GdCuAl3 in I4mm, (110) surface; DFT (r2SCAN); surface energy: 1.50 J/m2
terbium tin telluride Tb₅SnTe₅ in C2/m; DFT (r2SCAN); phonon-limited resistivity at 300 K: 35.3 μΩ cm
La3Ga5SnO14 in P321; r2SCANh; formation energy: -2.67 eV/atom
YScAl₂C₂O₂ in R3̄m; hybrid DFT (HSE06); theoretical least direct gap: 2.67 eV; theoretical band gap with spin-orbit coupling: 1.41 eV